{"compound": "monoclinic indium orthoniobate(001) slab", "system": "7.7 Å film", "method": "DFT (r2SCAN)", "electron affinity (EA) [eV]": 3.79}
{"compound": "2H-AuAlO2", "system": "silicon substitutional on aluminum, 1 in 8", "method": "DFT-PBE", "remark": "doubtful", "energy of substitution [eV]": 1.95}